Computed values

- otherwise clean buckled-dimer Si(100)-p(2×2) slab with adsorbed atomic Br, coverage of 0.85 × 10¹⁴ cm⁻²: HSE06-D3//r2SCAN+rVV10 (remark: the same calculation in r2SCAN+rVV10 missed its lab check) adsorption energy (negative if bound) -3.51 eV, adsorption energy (against half a free Br2 molecule) -2.36 eV
- SiClI3 adsorbed on Si-terminated Mo5Si3(110): RPBE//rev-vdW-DF2 (remark: the same calculation in rev-vdW-DF2 missed its lab check; some starts fell apart, so it may be short-lived) adsorption energy (negative if bound) -0.64 eV, formation energy (against HCl(g), SiH4(g), HI(g) and H2(g)) -3.04 eV
- Al(N(CH3)2)3 adsorbed on Al-terminated θ-CuAl2(001): RPBE//rev-vdW-DF2 (remark: the same calculation in rev-vdW-DF2 missed its lab check) adsorption energy (negative if bound) -1.07 eV, formation energy (against Al(s), CH4(g), NH3(g) and H2(g)) 5.38 eV
- AlH3(NMe3) adsorbed on bare Rh(111), coverage 1.01 per nm², intact: r2SCAN+rVV10 (remark: this method missed its lab check; partly dissociated, with a bond stretched by over 18%) adsorption energy (negative if bound) -4.58 eV
- HBr/Ge(100)-(2×1) with OH and H on opposite ends of each dimer and every OH on the same side of the row, non-dissociative adsorption, θ = 0.78 nm⁻²: HSE06-D3//r2SCAN+rVV10 (remark: not checked against measurements; at best metastable, as a reacted form is lower in r2SCAN+rVV10) adsorption energy (negative if bound) -0.36 eV
- CH2/CoSi2(111) adsorption system, bare substrate with Si-Co-Si trilayer termination, non-dissociative adsorption, θ = 0.91 nm⁻²: r2SCAN+rVV10 (remark: not checked against measurements) adsorption energy (negative if bound) -4.35 eV
- B2H6 adsorbed on Si0.5Ge0.5(100), with OH on each dimer's Si and H on its Ge, on alternate sides of the row, coverage 0.82 per nm², intact: RPBE-D3//r2SCAN+rVV10 (remark: not checked against measurements; one random arrangement of the alloy) adsorption energy (negative if bound) -0.26 eV
- benzene adsorbed on bare TiN(100), coverage 0.86 per nm², intact: r2SCAN+rVV10 (remark: this method missed its lab check) adsorption energy (negative if bound) -0.78 eV
- XeF2 on fluorinated monoclinic ZrO2(-111) with 18.0 F/nm², non-dissociative adsorption, θ = 0.75 nm⁻²: RPBE-D3//r2SCAN+rVV10 (remark: not checked against measurements; the surface is metastable, as it has a lower form; a bond of the surface opens) adsorption energy (negative if bound) -0.51 eV
- H2 adsorbed on chlorinated monoclinic HfO2(-111), with 2.3 terminal Cl and 6.9 bridging Cl per nm², coverage 0.76 per nm², intact: RPBE-D3//r2SCAN+rVV10 (remark: not checked against measurements) adsorption energy (negative if bound) -0.08 eV
- adsorption structure of AlCl3 on bare, non-hydroxylated α-Al2O3(1-102), non-dissociative adsorption, θ = 0.82 nm⁻²: r2SCAN+rVV10 (remark: not checked against measurements; counts from the monomer, though the vapour can be largely dimers) adsorption energy (negative if bound) -3.64 eV
- CH3CCH surface species on a TaSi2(10-12) slab with silicon termination: optB88-vdW//rev-vdW-DF2 (remark: the same calculation in rev-vdW-DF2 missed its lab check) adsorption energy (negative if bound) -2.46 eV, formation energy (against CH4(g) and H2(g)) 2.31 eV
- HCN on Al/Sc-terminated Al3Sc(111): RPBE//rev-vdW-DF2 (remark: the same calculation in rev-vdW-DF2 missed its lab check) adsorption energy (negative if bound) -0.90 eV, formation energy (against CH4(g), NH3(g) and H2(g)) 2.31 eV
- WF4 surface species on an WSi2(112) slab (tetragonal, Si-terminated): r2SCAN+rVV10//rev-vdW-DF2 (remark: the same calculation in rev-vdW-DF2 missed its lab check; some starts fell apart, so it may be short-lived) adsorption energy (negative if bound) -2.77 eV, formation energy (against W(s), HF(g) and H2(g)) -2.49 eV
- Ga(NMe2)3 adsorbed on amorphous InGaZnO4 with 6.9 OH per nm², non-dissociative adsorption, θ = 0.86 nm⁻²: rev-vdW-DF2//r2SCAN+rVV10 (remark: not checked against measurements; one small patch, and a learned potential made the glass; counts from the monomer, though the vapour can be largely dimers; the surface is metastable, as it has a lower form; a bond of the surface opens) adsorption energy (negative if bound) -2.58 eV
- SiMe4 adsorbed on bare Co(0001), coverage 1.19 per nm², intact: vdW-DF2 (remark: the same calculation in r2SCAN+rVV10 missed its lab check) adsorption energy (negative if bound) -0.36 eV
- RuCp2 adsorbed on Ru(0001) precovered with 10.1 O per nm², slab cell with a surface area of 1.59 nm²: optB88-vdW//rev-vdW-DF2 (remark: the same calculation in rev-vdW-DF2 missed its lab check on clean surfaces; includes a transfer of charge that depends on the cell, and is probably overstated) adsorption energy (negative if bound) -1.04 eV
- adsorbed CH3 on Mo(110): RPBE//rev-vdW-DF2 (remark: the same calculation in rev-vdW-DF2 missed its lab check) adsorption energy (negative if bound) -2.04 eV, formation energy (against CH4(g) and H2(g)) 0.33 eV
- SnCl4 adsorbed on bare anatase TiO2(101), coverage 0.86 per nm², intact: r2SCAN+rVV10 (remark: not checked against measurements) adsorption energy (negative if bound) -1.60 eV
- adsorbed PH3 on CH3-terminated amorphous SiO2, with 4.1 CH3 per nm² bonded to surface Si, non-dissociative adsorption, θ = 0.69 nm⁻²: r2SCAN+rVV10 (remark: not checked against measurements; one small patch, and a learned potential made the glass) adsorption energy (negative if bound) -0.30 eV
- SiH2Cl2 adsorbed on Ni/Si-terminated NiSi(010) (axes b < a < c): RPBE//rev-vdW-DF2 (remark: the same calculation in rev-vdW-DF2 missed its lab check) adsorption energy (negative if bound) -0.13 eV, formation energy (against HCl(g), SiH4(g) and H2(g)) -1.55 eV
- Al(iPr-amd)Cl2/NiAl(110) (Al/Ni termination), iPr-amd: N,N'-diisopropylacetamidinate: RPBE//rev-vdW-DF2 (remark: the same calculation in rev-vdW-DF2 missed its lab check) adsorption energy (negative if bound) 0.82 eV, formation energy (against Al(s), CH4(g), NH3(g), HCl(g) and H2(g)) 5.77 eV
- NH3 adsorbed on hydroxylated rutile SnO2(110), with 4.7 terminal OH and 4.7 bridging OH per nm², coverage 0.78 per nm², intact: rev-vdW-DF2//r2SCAN+rVV10 (remark: not checked against measurements; depends on the slab's thickness; at best metastable, as a reacted form is lower in r2SCAN+rVV10) adsorption energy (negative if bound) -0.58 eV
- CH2CCHC(CH2)OH adsorbed on Sc/Si-terminated ScSi(010) (axes c < a < b): RPBE//rev-vdW-DF2 (remark: the same calculation in rev-vdW-DF2 missed its lab check) adsorption energy (negative if bound) -1.69 eV, formation energy (against CH4(g), H2O(g) and H2(g)) 6.62 eV